Ca1 Cs1 F7 Hf1 (#63); r2SCAN; formation energy: -3.99 eV/atom
Ba1 Cu5 S4 (#44); r2SCAN; volume: 17.6 Å³/atom
C2 I1 Lu4 P1 (#187); r2SCAN+rVV10; mean surface energy of the equilibrium shape: 0.95 J/m²; share of the equilibrium shape on its main form of face: 55 %; flatness of the equilibrium shape: 2.68; elongation of the equilibrium shape: 1
In2 N2 Ti3 (#164); r2SCAN; density: 6.70 g/cm³; energy above competing phases: 140 meV/atom; cohesive energy: 5.18 eV/atom; states at Fermi level: 0.67 per eV per atom
dolomite-type BaSn(BO<sub>3</sub>)<sub>2</sub>; DD-r2SCANH with spin-orbit coupling; excess of the least direct gap over the band gap by DD-r2SCANH: 0.30 eV
Ir2 Re1 (#139); PBE; volume: 14.6 Å³/atom
Ba1 Ga4 Y1 (#191); PBE; formation energy: -0.56 eV/atom
Gd1 Mg3 (#225); r2SCAN; largest atomic moment: 7.43 μB; magnetisation: 0.00 T; size of the spin polarisation at Fermi level: 0.0 %; lead of parallel spins over the best other order: -91 meV per magnetic atom
lead(II) sulfite (#11), (110) face; r2SCAN+rVV10; surface energy: 0.42 J/m2
P3 Pr2 Pt4 (#119); r2SCAN; formation energy: -1.23 eV/atom
Ca1 Cs1 F7 Zr1 (#63); r2SCAN+U, scaled to measurement; energy of Mn²⁺'s emission from r2SCAN+U: 2.29 eV
NiPdO4 (P2/m), (001) surface, no spin; r2SCAN+rVV10; ionization potential: 8.07 eV
kyawthuite (bismuth antimonate) (#15); r2SCAN, with faces that PET-OMat relaxed and DFT didn't; formation energy of a 5 nm particle, from slabs that a learned potential alone relaxed: -1.441 eV per atom
H3 K1 N4 Si2 (#4); r2SCAN+rVV10; formation energy: -0.84 eV/atom
AlSb with 10^20.45 zinc dopant atoms per cubic centimetre, synthesized at 700 °C with the anion share set to 0.75; r2SCAN; log10 of the holes per cm³: 20.45; log10 of the solubility per cm³: 20.50; supersaturation: -0.0314 eV
ThOsIrSi2 (P4/nmm); r2SCAN; volume: 17.4 Å³/atom